Simulation summary

orthorhombic Mg2PN3 [Cmc21], +2% biaxial strain in the (100) plane, other dimensions held; PET-OMat-S (machine-learned potential); strain energy 8.806 meV/atom; average in-plane stress (σ_xx + σ_yy)/2 (tensile > 0) 6.203 GPa
In2SeS [Cm], -2% uniaxial strain along [010]; MACE-MPA-0+D3(BJ) (machine-learned potential); strain energy 1.821 meV/atom; longitudinal stress in uniaxial tension (+) or compression (−) -1.173 GPa